First-principles data

HISS predicts that the C(O)-La(Hf) associate in monoclinic HfO2 in No. 14 (on the O site with 4 Hf neighbours at a mean 2.20 Å, net spin 0 μB at charge -1 and 1 μB at charge -2, in a metastable form at charge -1) (remark: a lower electronic state was found; the host also self-traps holes; such values missed their lab check) has a free-to-bound emission linewidth at 0 K (hole capture in charge state -2) of 0.48 eV.

DD-r²SCAN gives C on Si's site next to a vacancy of Si in 4H-SiC in P63mc (on the hexagonal site of Si and the hexagonal site of Si, net spin 1 μB at charge +1 and 0 μB at charge 0) (remark: the same atoms are lower as another defect; may be a broken-symmetry spin state; the spin is unsure; such values missed their lab check) a full width at half maximum of the emission band at 0 K for electron capture at charge +1 of 0.59 eV.

DFT-r2SCAN predicts that Al on Si's site next to interstitial Cr in diamond cubic Si in Fd-3m (net spin 4 μB at charge +1 and 5 μB at charge 0) (remark: such values missed their lab check) has a full width at half maximum of the emission band at 0 K for electron capture at charge +1 of 0.09 eV and a free-to-bound emission linewidth at 0 K (hole capture in charge state 0) of 0.06 eV.